Calculated properties

| compound | space group | functional | remark | result |
|---|---|---|---|---|
| iodine trifluoride (IF3) | Pnma, #62 | r²SCAN+D4 | - | calculated direct gap E_g^dir 2.52 eV |
| InLu2O6Rb3 | C2/m, #12 | HSE06 hybrid DFT | - | calculated direct gap E_g^dir 4.54 eV; crystallographic density D_x 7.02 g/cm3; formation energy ΔE_cp relative to the most competing phases 18 meV per atom |
| C2CaNNa | Cm, #8 | r2SCAN meta-GGA | - | calculated direct gap E_g^dir 3.18 eV |
| As2Ba2Mn2O | C2/m, #12 | HSE06 hybrid DFT | - | calculated direct gap E_g^dir 1.62 eV |
| cubic rubidium hexabromotellurate | - | HSE06 hybrid DFT | - | calculated direct gap E_g^dir 2.76 eV |
| Zn(OH)2·3H2O | P1 | r²SCAN+rVV10 | - | calculated direct gap E_g^dir 4.11 eV |
| cubic calcium metagermanate perovskite | - | HSE06 hybrid DFT | - | calculated direct gap E_g^dir 3.93 eV |
| Cl6In2Sn | Fm-3m, #225 | HSEsol | - | calculated direct gap E_g^dir 3.80 eV; crystallographic density D_x 3.87 g/cm3; formation energy ΔE_cp relative to the most competing phases 132 meV per atom |
| Cl5Cs2ORh | Cmcm, #63 | r²SCAN+rVV10 | - | calculated direct gap E_g^dir 1.51 eV |
| AgLaTi2O6 | R32 | HSE06 hybrid DFT | - | calculated direct gap E_g^dir 3.03 eV |
| SnCl2F2 | Cmce | HSE06 hybrid DFT | - | calculated direct gap E_g^dir 4.00 eV |
| BSF | P3m1 | HSE06 hybrid DFT | - | calculated direct gap E_g^dir 5.98 eV |
| CsAlTiO4 | F-43m | DFT (PBEsol) | - | calculated direct gap E_g^dir 4.60 eV |
| barium disilicate (BaSi2O5) | P-3, #147 | HSE06 hybrid DFT | - | calculated direct gap E_g^dir 6.48 eV |
| Ba3CdS4 | I-43m | HSEsol | - | calculated direct gap E_g^dir 3.10 eV; crystallographic density D_x 5.18 g/cm3; formation energy ΔE_cp relative to the most competing phases 129 meV per atom |
| BaN4P2 | P6_322, #182 | HSE06 hybrid DFT | - | calculated direct gap E_g^dir 4.39 eV |
| B2O11Si4 | C2, #5 | r²SCAN+rVV10 | - | calculated direct gap E_g^dir 6.04 eV |
| I-copper tungsten selenide | - | HSE06 hybrid DFT | - | calculated direct gap E_g^dir 2.17 eV |
| I6Li2Te | R-3, #148 | HSE06 hybrid DFT | - | calculated direct gap E_g^dir 2.51 eV |
| RbTbTe3Zn | Cmcm, #63 | HSE06 hybrid DFT | 4f levels left out | calculated direct gap E_g^dir 2.08 eV |
| LaTiTaO6 | P312 | HSE06 hybrid DFT | - | calculated direct gap E_g^dir 5.32 eV |
| diborane (B2H6) | P2_1/c, #14 | HSE06 hybrid DFT | - | calculated direct gap E_g^dir 6.95 eV |
| Br4CoK2 | P2_1/m, #11 | r2SCAN meta-GGA | - | calculated direct gap E_g^dir 2.09 eV |
| InPO4·H2O | P-1, #2 | DFT (PBE) | - | calculated direct gap E_g^dir 3.47 eV |